crystal & symmetry & system & functional & order–disorder T_c (MLIP cluster expansion) [K] & complete disordering temperature (MLIP-based cluster expansion) [K] & antisite fraction at 1000 K from an MLIP-based cluster expansion [%] & ordering energy ΔE_ord (CE trained on ML potential energies) [meV per atom] \\
\hline
HfZr4O & C2/c & pair: Hf Zr & PET-MAD, in a cluster expansion on structures that the potential relaxed and DFT didn't & 460 & 2730 & 56.7 & 18 \\